[ωB97X-D3(BJ)] the gas-phase protolysis BCl3 + CH3CH(CH3)OH → BCl2OCH(CH3)2 + HCl: new B–O bond length in the first product = 1.33 Å, B–O Mayer bond order in the first product (new bond) = 1.49, partial atomic charge (Hirshfeld) on B in product 1 = 0.20 e, length of the newly formed H–Cl bond in the second product = 1.28 Å, H-Cl Mayer BO (bond formed, product 2) = 0.99
[DFT (r2SCAN)] In-site-doped InAs (F-43m) with 5.6×10²⁰ Zn atoms per cm³ (3.12% of that sublattice), periodic dopant array, charge state q = 0, cell fixed to the undoped r2SCAN+rVV10 lattice, no SOC (remark: the same calculation in HSE06 missed its lab check): doping-induced increase in optical bandgap = 0.397 eV, hole Drude effective mass = 0.479 m_e, unscreened Drude plasma energy = 1.26 eV
[DFT (r2SCAN)] amorphous InGaZnO4 of low density (4.75 g/cm³), In atom (bonded to 5 O; 3.77 Å from the defect) at an O vacancy (charge +2; the missing O was bonded to 1 In, 1 Ga and 1 Zn; nearest metals In at 2.4 Å, Zn at 2.5 Å, Ga at 3.0 Å, Ga at 3.4 Å and Zn at 3.8 Å) (remark: such values missed their lab check, which had only other elements; a learned potential made the glass; includes a lasting rearrangement of the glass): indium-115 quadrupolar coupling C_Q = 334 MHz, asymmetry parameter η of the electric field gradient tensor = 0.52
[HSE06-D3(BJ) on r2SCAN+rVV10 geometries] parallel bilayer of GaSe-type AlTe on InSe sliding from AbbA BccB to AbbA CaaC stacking, stacking listed bottom to top, anions in uppercase, layers strained to a common in-plane lattice constant (remark: not checked against measurements): change in the vacuum-to-vacuum electric potential difference, top minus bottom = 18.8 mV, half the magnitude of the change in 2D out-of-plane polarization on switching = 0.083 pC/m
[r2SCAN-D4//ωB97X-D3(BJ)] the gas-phase dissociation MoCp(OH) → Mo(OH) + Cp (remark: not checked against measurements): D_0 = 3.78 eV
[PBEsol on HSE06 geometries] HZO [Pc, No. 7], complex formed by carbon on the oxygen site and the oxygen vacancy (C_O–V_O), polar orthorhombic phase, Hf and Zr in alternate (001) planes, charge -1, spin 1/2, on the O site with 1 Hf and 2 Zr at a mean 2.11 Å and the O site with 2 Hf and 2 Zr at a mean 2.19 Å, about C1 symmetry, nucleus: Hf with 5 O at 2.08 to 2.21 Å and 1 C at 2.12 Å, 3.93 Å from the atom with the most spin (remark: this charge is never the stable one): Voronoi spin population of the atom = 0.134 electrons
[r2SCAN+rVV10//rev-vdW-DF2] reaction cyclo[C(CHC)CH(O)CHCCCH]* → cyclo[C(CH)CH(O)CHCCCH]* + C* on Ru(10-11) (remark: the same calculation in rev-vdW-DF2 missed its lab check): energy barrier for the surface reaction from the adsorbed initial state = 1.02 eV
[ωB97M-V//ωB97X-D3(BJ)] the gas-phase dissociative electron attachment e⁻ + Mo(CO)(PMe3) → Mo(CO)⁻ + PMe3 (remark: not checked against measurements; a ground state's spin is unsure; spin-contaminated): thermochemical onset at 0 K = 0.64 eV